Computed values

* Ca₂MnO₃ in Immm, no. 71: PBEsol+U theoretical band gap 0.0 eV
* BaCuAlSi₂ in I4̄m2, no. 119: hybrid DFT (HSE06) (remark: without LO-TO splitting) ω_max(Γ) 369 cm^-1